First-principles data

HI on clean NiSi(010) (Pnma setting, b the shortest axis), 0.89 intact molecules per nm² by RPBE (remark: the thin slab distorts; at best metastable, as a reacted form is lower in r2SCAN+rVV10) -> shortest interfacial I-Ni bond, adsorbate I to substrate Ni 2.76 Å
SiHI2 adsorbed on Ni-terminated δ-Ni2Si(100) (axes b < a < c) by rev-vdW-DF2 (remark: some starts fell apart, so it may be short-lived) -> nearest-neighbour I_ads–Ni_surf distance 2.51 Å, nearest-neighbour Si_ads–Ni_surf distance 2.26 Å, longest I-Si bond length in the adsorbate 2.79 Å, d(Si–H) in the adsorbate 1.49 Å